formula, symmetry, theory, energy separation of the spin-split valence bands [meV], valence-band spin-splitting constant [eV Å], energy separation of the spin-split conduction bands [meV], conduction-band spin-splitting coefficient α [eV Å]
monoclinic C4H10SeSn, "P2_1/c, monoclinic", r2SCAN with spin–orbit coupling, 0.00, 0.00, 0.00, 0.00